Formula & Space group & Functional & Remark & net spin moment [μB per atom] \\
\hline
CaSc$_2$Si$_2$ & Cmce & DFT (r2SCAN) & the magnetic order is undecided & 0.10 \\
antimony arsenide & C2/m & r2SCAN+rVV10 & - & 0.00 \\
rubidium polyphosphate & P1 & DFT (r2SCAN) & - & 0.00 \\
PtSnS$_2$ & P1 & r2SCAN+rVV10 & - & 0.00 \\
Y2Ti2Si3 & I213 & DFT (r2SCAN) & - & 0.00 \\
Ni$_2$HfO$_4$ & P-4m2 & r2SCAN+U & - & 0.00 \\
HoMnFeGaC & C2/m & DFT (r2SCAN) & 4f moments left out & 0.00 \\
NiGa2Sb3 & R3m & r2SCAN+rVV10 & - & 0.00 \\
AgBI$_4$ & Cmcm & DFT (r2SCAN) & - & 0.00 \\
La$_3$Y$_2$Si$_5$ & C2/m & DFT (r2SCAN) & - & 0.02 \\
RuIrO3 & P21/c & DFT (r2SCAN) & - & 0.00 \\
BaBe$_2$N$_2$ & I4/mcm & SCAN & - & 0.00 \\
GaC$_3$N$_5$ & P2$_1$/c & r2SCAN+rVV10 & - & 0.00 \\
CoPtO3 & R-3 & r2SCAN+U & - & 0.00 \\
LaScHfO5 & Pnnm & DFT (r2SCAN) & - & 0.00 \\
Hf3Fe2Rh3Sn3 & Imm2 & DFT (r2SCAN) & - & 0.00 \\